Simulation summary

Compound, Space group, System, Method, Remark, ΔE_f [eV]
monoclinic In2Ga5As6Sb, "Cm, #8", "neutral interstitial hydrogen, 42-atom cell, from the pure elements", r2SCAN meta-GGA, doubtful: it includes the strain energy of another functional's geometry, 1.79